When a Zn atom (bonded to 4 O; 3.03 Å from the defect) at an O vacancy (charge 0; the missing O was bonded to 2 Ga and 1 Zn; nearest metals Ga at 1.3 Å, Ga at 1.3 Å, Zn at 3.0 Å, Zn at 3.0 Å and Zn at 3.5 Å) in non-crystalline In–Ga–Zn oxide with [In]:[Ga]:[Zn] = 1:3:6 is calculated with HSE06 on r2SCAN geometries (remark: such values missed their lab check; a learned potential made the glass; includes a lasting rearrangement of the glass; the sign means little, as η is near 1), the ⁶⁷Zn quadrupolar coupling constant C_Q is -16.4 MHz.
When a Zn atom (bonded to 4 O at 1.95 to 2.04 Å) in non-crystalline In–Ga–Zn oxide with [In]:[Ga]:[Zn] = 3:1:2 (non-defective cell, melt-quench realization 5) is calculated with HSE06 on r2SCAN geometries (remark: such values missed their lab check; a learned potential made the glass), the ⁶⁷Zn quadrupolar coupling constant C_Q is 13.5 MHz.
When a Zn atom (bonded to 4 O; 3.27 Å from the defect) at an O vacancy holding one H (charge -1; as H on metal; the missing O was bonded to 1 In and 2 Ga; nearest metals Ga at 1.9 Å, In at 2.0 Å, Ga at 2.7 Å, Zn at 3.1 Å and Zn at 3.3 Å) in non-crystalline In–Ga–Zn oxide with [In]:[Ga]:[Zn] = 2:1:1 is calculated with r²SCAN (remark: such values missed their lab check; a learned potential made the glass; it may ionize in a larger cell; metals trap two of the electrons, and in HSE06 such forms are almost never as stable as charge +1), the ⁶⁷Zn quadrupolar coupling constant C_Q is -30.4 MHz and the quadrupolar asymmetry is 0.74.
When a Zn atom (bonded to 4 O; 2.29 Å from the defect) at interstitial H (charge -1; as H on metal; nearest metals Ga at 1.5 Å, Zn at 2.3 Å, Ga at 2.5 Å, Ga at 2.9 Å and Zn at 3.0 Å) in amorphous InGaZnO4 is calculated with HSE06 on r2SCAN geometries (remark: such values missed their lab check; a learned potential made the glass; the structure isn't a minimum in HSE06; usually not the lowest form at this charge), the ⁶⁷Zn quadrupolar coupling constant C_Q is 12.8 MHz.
We ran r²SCAN on a Zn atom (bonded to 5 O at 1.98 to 2.21 Å) in amorphous In-Zn-O with In:Zn = 1:5 (non-defective cell, melt-quench realization 1) (remark: such values missed their lab check; a learned potential made the glass; the sign means little, as η is near 1) and found that its ⁶⁷Zn quadrupolar coupling constant C_Q is -20.4 MHz and its quadrupolar asymmetry is 0.94.
When a Zn atom (bonded to 4 O; 3.27 Å from the defect) at interstitial H (charge +1; as a hydroxyl; nearest metals Zn at 2.3 Å, In at 2.5 Å, Zn at 2.7 Å, Zn at 2.7 Å and Zn at 2.8 Å) in amorphous In-Zn oxide (In:Zn = 1:3) is calculated with r²SCAN (remark: such values missed their lab check; a learned potential made the glass; includes a lasting rearrangement of the glass), the ⁶⁷Zn quadrupolar coupling constant C_Q is 26.8 MHz and the quadrupolar asymmetry is 0.85.
We ran HSE06 on r2SCAN geometries on a Zn atom (neighbours O at 1.97, 1.99, 2.04 and 2.11 Å; nearest metal In at 3.13 Å; 3.66 Å from the defect) at an O vacancy (charge +2; the missing O was bonded to 3 In; nearest metals In at 1.9 Å, In at 2.1 Å, In at 2.6 Å, Zn at 2.9 Å and Zn at 3.3 Å) in amorphous In-Zn-O with In:Zn = 1:1 (remark: such values missed their lab check; a learned potential made the glass) and found that its ⁶⁷Zn quadrupolar coupling constant C_Q is 18.3 MHz and its quadrupolar asymmetry is 0.82.
We ran LAK on r2SCAN geometries on a Zn atom (bonded to 3 O; to 4 O without the defect; 3.16 Å from the defect) at interstitial H (charge +1; as a hydroxyl; nearest metals Zn at 2.3 Å, In at 2.5 Å, Zn at 2.6 Å, In at 2.7 Å and Zn at 3.2 Å) in non-crystalline In–Ga–Zn oxide with [In]:[Ga]:[Zn] = 1:1:2 (remark: such values missed their lab check; a learned potential made the glass) and found that its ⁶⁷Zn quadrupolar coupling constant C_Q is 55.8 MHz.
We ran r²SCAN on a Zn atom (bonded to 4 O; 3.13 Å from the defect) at interstitial H (charge +1; as a hydroxyl; nearest metals Zn at 2.4 Å, Ga at 2.5 Å, Zn at 2.7 Å, Zn at 2.7 Å and Zn at 2.7 Å) in non-crystalline In–Ga–Zn oxide with [In]:[Ga]:[Zn] = 1:1:4 (remark: such values missed their lab check; a learned potential made the glass; includes a lasting rearrangement of the glass) and found that its ⁶⁷Zn quadrupolar coupling constant C_Q is 32.6 MHz and its quadrupolar asymmetry is 0.27.
We ran LAK on r2SCAN geometries on a Zn atom (with a share of the trapped electrons; neighbours O at 1.95, 1.98 and 2.13 Å; nearest metal In at 2.72 Å; 1.77 Å from the defect) at an O vacancy (charge 0; the missing O was bonded to 3 In and 1 Zn; nearest metals Zn at 1.8 Å, In at 2.1 Å, In at 2.6 Å, In at 2.7 Å and Ga at 3.1 Å) in non-crystalline In–Ga–Zn oxide with [In]:[Ga]:[Zn] = 4:2:3 (remark: such values missed their lab check; a learned potential made the glass) and found that its ⁶⁷Zn quadrupolar coupling constant C_Q is 18.4 MHz and its quadrupolar asymmetry is 0.69.
We ran LAK on r2SCAN geometries on a Zn atom (bonded to 4 O; 3.61 Å from the defect) at an O vacancy (charge +2; the missing O was bonded to 4 Zn; nearest metals Zn at 1.9 Å, Zn at 2.4 Å, Zn at 2.7 Å, Zn at 2.8 Å and Ga at 3.1 Å) in amorphous Ga-Zn-O with Ga:Zn = 1:5 (remark: such values missed their lab check; a learned potential made the glass; includes a lasting rearrangement of the glass) and found that its ⁶⁷Zn quadrupolar coupling constant C_Q is -19.7 MHz.
We ran r²SCAN on a Zn atom (bonded to 4 O; 3.80 Å from the defect) at an O vacancy holding one H (charge +1; as H on metal; the missing O was bonded to 3 In; nearest metals In at 2.0 Å, In at 2.1 Å, In at 2.8 Å, In at 3.3 Å and In at 3.7 Å) in amorphous In-Zn-O with In:Zn = 2:1 (remark: such values missed their lab check; a learned potential made the glass) and found that its ⁶⁷Zn quadrupolar coupling constant C_Q is 19.8 MHz and its quadrupolar asymmetry is 0.83.